First-principles data

Compound; Space group; System; experimental value; Theory; Result
TiSi2O6; C222, orthorhombic; -; -; GGA-PBEsol; "density 2.324 g/cm³; mean distance to the nearest neighbour 1.650 Å; lattice constant a 5.175 Å; lattice constant b 9.455 Å; lattice constant c 5.842 Å; mean distance from the Ti site to its 4 nearest neighbours 1.803 Å"
Al2HfZrSi2; P-3m1, trigonal; -; -; GGA-PBE; "density 6.237 g/cm³; mean distance to the nearest neighbour 2.694 Å; lattice constant a 4.479 Å; lattice constant c 5.822 Å; mean distance from the Al site to its 3 nearest neighbours 2.586 Å"
CdCuCl4; I-4, tetragonal; -; -; GGA-PBEsol; "density 3.255 g/cm³; mean distance to the nearest neighbour 2.282 Å; lattice constant a 6.604 Å; lattice constant c 7.433 Å; mean distance from the Cu site to its 4 nearest neighbours 2.242 Å"
W; -; -; density = 19.1 g/cm³ (288 to 293 K), a = 3.16 Å (bcc, pyrolytic deposit); GGA-PBEsol; "density 19.43 g/cm³; mean distance to the nearest neighbour 2.733 Å; lattice constant a 3.155 Å; mean distance from the W site to its 8 nearest neighbours 2.733 Å"
Al3B5Sb8; Pm; -; -; PBE+D3(BJ); "density 5.525 g/cm³; mean distance to the nearest neighbour 2.324 Å; lattice constant a 6.579 Å; lattice constant b 3.631 Å; lattice constant c 14.21 Å; β of the conventional cell 100.9 °"
CdTe; P63/mmc, hexagonal; -; CdTe (zincblende, F-43m): density = 5.87 g/cm³; PBE+D3(BJ); "density 7.199 g/cm³; mean distance to the nearest neighbour 3.025 Å; lattice constant a 4.256 Å; lattice constant c 7.059 Å; shortest distance from Cd to another atom 3.025 Å"
GeHfO4; P-3m1; P3m1 order with 38% unlike pairs; -; r²SCAN; "density 3.485 g/cm³; mean distance to the nearest neighbour 1.799 Å; lattice constant a 5.907 Å; lattice constant c 19.88 Å"
GeAs2S2Te2; R3m, rhombohedral; -; -; rev-vdW-DF2; "density 5.409 g/cm³; mean distance to the nearest neighbour 2.698 Å; lattice constant a 3.885 Å; lattice constant c 38.18 Å; mean distance from the As site to its first shell of neighbours 2.726 Å"
ordered Al0.25In0.75N; Pm-3m, cubic; -; -; GGA-PBE; "density 7.343 g/cm³; mean distance to the nearest neighbour 2.295 Å; lattice constant a 4.589 Å; mean distance from the Al site to its 6 nearest neighbours 2.295 Å"
Zr; Ibam, orthorhombic; -; Zr (hexagonal, P63/mmc): density = 6.51 g/cm³ (298 K); GGA-PBEsol; "density 6.775 g/cm³; mean distance to the nearest neighbour 2.970 Å; lattice constant a 5.317 Å; lattice constant b 8.221 Å; lattice constant c 6.138 Å; shortest distance from Zr to another atom 2.921 Å"
Ti3Nb; I4/mmm, tetragonal; -; -; GGA-PBE; "density 5.603 g/cm³; mean distance to the nearest neighbour 2.816 Å; lattice constant a 3.982 Å; lattice constant c 8.843 Å; shortest distance from Nb to another atom 2.816 Å"
ZrGe2O6; C222, orthorhombic; -; -; r²SCAN; "density 3.167 g/cm³; mean distance to the nearest neighbour 1.760 Å; lattice constant a 5.448 Å; lattice constant b 10.24 Å; lattice constant c 6.249 Å; mean distance from the Zr site to its 4 nearest neighbours 1.949 Å"